## zinc-blende SnGe
PET-OMAD-S (machine-learned potential) results
bulk modulus: 49 GPa